Calculated properties

Within PBEsol0, polonium replacing selenium (next to 1 Be) in BeMgSe2 (#8) (1 out of 24) is found to have a calculated widest gap near the Fermi level of 3.768 eV and a calculated gap between filled and empty levels of 3.768 eV.
Within PET-OMAD-S (machine-learned potential), PdPt2LaSi2 (#164) is found to have a formation energy of -1.03 eV/atom.
Within r2SCAN+SOC, a neutral zirconium vacancy defect (12-fold site) in ZrSc3O (#8) (relative to the pure elements, supercell of 30 atoms) (remark: doubtful: it includes the strain energy of another functional's geometry) is found to have a formation energy of 2.23 eV.
Within DFT-r2SCAN, neutral antisite sulfur on the nickel sublattice (site 1 of 2) in GaNi2S3 (#9) (relative to the pure elements, supercell of 36 atoms) is found to have a formation energy of 1.97 eV.
Within DFT-HSE06, aluminum replacing arsenic (site 2 of 2) in Ca8As5S (#82) (1 out of 10) is found to have a substitution energy of 1.86 eV.
Within HSE06+D3, an isolated sheet of SbS2 (#12) (2 monolayers) is found to have a calculated band gap of 1.95 eV.
The (001) facet of Zr3Mg (#59) (film thickness 11.0 Å) was studied in PET-OMAD-S (machine-learned potential), where its surface energy equals 1.41 J/m2.
Within DFT-r2SCAN, the (111) facet of Sn2NiLa6 (#225) (film thickness 5.9 Å) is found to have a density of states within about 0.2 eV of the Fermi level of 1.319 states/eV per atom.
Within DFT-r2SCAN, Ta substituting for Mn in tau-MnAl (P4/mmm) (1 in 16) is found to have a density of states within about 0.4 eV of the Fermi level of 0.529 states/eV per atom, a spin polarisation near the Fermi level of -32.52 % and a largest spin moment on one atom of 3.083 μB.
Within DFT-PBEsol, Fe2YLaCGe2 (#8) is found to have a volume of 16.6 Å³/atom.
Co3Ag3Cu (R3m) was studied in DFT-r2SCAN, where its net magnetic moment equals 0.81 μB/atom.
The (001) facet of SiGe (#91) (H-passivated thin film, t = 4.2 Å) was studied in optB86b-vdW, where its electron affinity equals 3.07 eV.
Within DFT-r2SCAN, the (010) facet of Na5RbAs2 (#71) (film thickness 4.5 Å) is found to have a surface energy of 0.30 J/m2.
Within r2SCAN+rVV10, an isolated sheet of Sb4Se3Te3 (#8) (1 ML) (remark: doubtful) is found to have an electron affinity of 4.51 eV.
Silicon replacing bismuth in Bi2YLa (#166) (1 out of 14) was studied in DFT-HSE06, where its density of states within about 0.4 eV of the Fermi level equals 0.180 states/eV per atom.
Palladium replacing silver (next to 10 Ag and 2 Pt) in Ag8Pt (#139) (1 out of 24) was studied in DFT-HSE06, where its density of states within about 0.4 eV of the Fermi level equals 0.216 states/eV per atom.
Ca3Nb3Ir6Al2Zn (F222) was studied in DFT-PBEsol, where its formation energy equals -0.51 eV/atom.
Manganese replacing molybdenum in vanadyl molybdate (VMoO5) (#85) (1 out of 4) was studied in DFT-r2SCAN, where its density of states within about 0.4 eV of the Fermi level equals 0.144 states/eV per atom, its spin polarisation near the Fermi level equals -38.28 %, its net spin moment of the cell equals 3 μB and its largest spin moment on one atom equals 2.977 μB.
Within SOGGA, an isolated sheet of germanium telluride (GeTe) (remark: doubtful) is found to have an ionization energy of 5.35 eV.
Phosphorus replacing sulfur (3-fold site) in Ag2V3SbS6 (#157) (1 out of 18) was studied in DFT-PBEsol, where its density of states within about 0.4 eV of the Fermi level equals 0.536 states/eV per atom.
Within DFT-r2SCAN, the (100) facet of Co5Ir4 (#139) (film thickness 7.7 Å) is found to have a surface energy of 2.80 J/m2.
Within LDA+U, MnNaRb2F6 (#139) is found to have a net magnetic moment of 0.40 μB/atom.
Within DFT-PBEsol, zinc replacing aluminum in AlNi4La2P3 (#115) (1 out of 4) is found to have a substitution energy of 0.51 eV.
Neutral oxygen at an interstitial site in Si7CGe6 (#146) (28-atom simulation cell) was studied in DFT-HSE06, where its calculated gap between filled and empty levels equals 1.168 eV.